When Nb substituting for Mo (site 2 of 2) in V5Mo3 (P4/mmm) (1 in 12) is calculated with GGA-PBEsol, the DOS within ~0.4 eV of E_F is 1.126 states/eV per atom.